crystal & symmetry & case & functional & result \\
\hline
Cr1 Nb5 & Cmmm & - & MACE-MPA-0 (machine-learned potential) & B$_{0}$ 186 GPa \\
Ca2CdZnSe2S2 & Pm & 2 + 2 superlattice & r2SCAN meta-GGA & conduction-band effective mass 0.24 m0 \\